Computed values

We ran r2SCAN on r2SCAN+rVV10 geometries on a surface Ga atom (bonded to 3 N, and to F of the adsorbate; 0.2 Å above the adsorbate-free surface's top heavy atom; one of 3 alike) beside reacted NF3 (split into N2 (with N from the slab, on Ga) and 3 × F (on Ga)) on bare GaN (10-10) substrate (areal coverage of 1.01 per square nanometer) (remark: other products may be lower) and found that its Bader charge of Ga (ground state) is 1.78 e, its Bader charge of Ga (with the core hole, counting its charge) is 2.10 e and its range of the initial-state Ga 2p3/2 shifts over the like atoms (highest less lowest) is 0.11 eV.
When an additional gallium atom in the amorphous W36Si14N50 matrix (relaxation started from the biggest holes in the network, averaged over sites) is calculated with r²SCAN (remark: a learned potential made the glass), the Bader charge of Ga (at rest) is 1.15 e, the Bader volume of Ga (at rest) is 12.7 Å³, the magnetic moment of Ga (at rest) is 0 μB and the distance from Ga to its nearest atom (at rest) is 1.97 Å.
When vacancy-assisted Ga migration in ZrSi2 (zirconium disilicide) (Cmcm, orthorhombic) (on Si's site, paired with a Si vacancy, axes c < a < b) is calculated with r²SCAN, the Bader charge of Ga (at the transition state) is -0.29 e, the magnetic moment of Ga (at the transition state) is 0 μB, the relaxation volume (at the transition state) is 0.3 Å³, the shortest Ga-Si distance (at the transition state) is 2.59 Å and the shortest Ga-Zr distance (at the transition state) is 2.84 Å.
We ran r²SCAN on the Ga–Be complex (Ga_As–Be_Ga) in zinc-blende gallium monoarsenide (F-43m, cubic) (charge state +1) (remark: the ground state's spin is unsure) and found that its Bader charge of Ga (mean over 2 atoms 4.3 Å from the defect's centre) is 0.67 e, its Bader charge of As (mean over 2 atoms 4.5 Å from the defect's centre) is -0.65 e, its Bader charge of Ga (one atom 4.6 Å from the defect's centre) is 0.66 e, its Bader charge of Ga (mean over 2 atoms 4.8 Å from the defect's centre) is 0.66 e, its Bader charge of As (mean over 2 atoms 5.2 Å from the defect's centre) is -0.65 e and its Bader charge of As (one atom 5.5 Å from the defect's centre) is -0.65 e.
We ran r²SCAN on the Cu–Ga complex (Cu_i–Ga_Si) in alpha-quartz silicon(IV) oxide (P3_221, trigonal) (charge 0, atom: Ga with 4 O at 1.77 to 1.87 Å, part of the defect) and found that its Bader charge of Ga (ground state) is 2.00 e.
We ran r²SCAN on the vacancy–Ga complex (V_Sb–Ga_Sb) in zinc-blende gallium(III) antimonide (charge state -1) and found that its Bader charge of Ga (one atom 1.7 Å from the defect's centre) is 0.21 e, its Bader charge of Ga (one atom 2.2 Å from the defect's centre) is 0.00 e, its Bader charge of Ga (mean over 2 atoms 3.2 Å from the defect's centre) is 0.23 e, its Bader charge of Ga (one atom 3.3 Å from the defect's centre) is 0.23 e, its Bader charge of Sb (one atom 3.5 Å from the defect's centre) is -0.30 e and its Bader charge of Sb (one atom 3.7 Å from the defect's centre) is -0.32 e.
We ran r2SCAN on r2SCAN+rVV10 geometries on a surface Ga atom (bonded to 3 As, and to O of the adsorbate; 0.6 Å below the adsorbate-free surface's top heavy atom) beside intact adsorbed acetylacetone (enol) on bare In0.5Ga0.5As (110) substrate (areal coverage of 0.69 per square nanometer) (remark: the alloy is an ordered stand-in) and found that its Bader charge of Ga (ground state) is 0.86 e and its Bader charge of Ga (with the core hole, counting its charge) is 0.82 e.
We ran r²SCAN on vacancy-assisted Ga migration in ZrB2 (zirconium boride) (P6/mmm, hexagonal) (replacing zirconium, with a zirconium-site vacancy as its partner) and found that its Bader charge of Ga (at the transition state) is 0.49 e, its magnetic moment of Ga (at the transition state) is 0 μB, its relaxation volume (at the transition state) is 0.3 Å³, its shortest Ga-B distance (at the transition state) is 2.30 Å and its shortest Ga-Zr distance (at the transition state) is 2.66 Å.
When the Te–Si complex (Te_P–Si_Ga) in zinc-blende gallium monophosphide (F-43m, cubic) (charge 0, atom: Ga with 3 P at 2.33 to 2.35 Å and 1 Te at 2.61 Å, 2.6 Å from the defect) is calculated with r²SCAN, the Bader charge of Ga (ground state) is 0.75 e and the change in the Bader charge of Ga (from the perfect crystal) is -0.05 e.
When Ga replacing Al (Ga_Al) in PtAl2 (platinum dialuminide) (Fm-3m, cubic) is calculated with r²SCAN, the Bader charge of Ga is 0.54 e, the magnetic moment of Ga is 0 μB, the relaxation volume is 0.2 Å³, the shortest Ga-Pt distance is 2.58 Å and the shortest Ga-Al distance is 2.95 Å.